Calculated properties

monoclinic ReWMo₂P₄I₄ [Pm, #6]
functional: optB88-vdW
remark: doubtful: the cell and its end members may not have kept one structure
E_mix (ref. WMoP₂I₂ and ReMoP₂I₂, both Pmc21): -0.268 meV/atom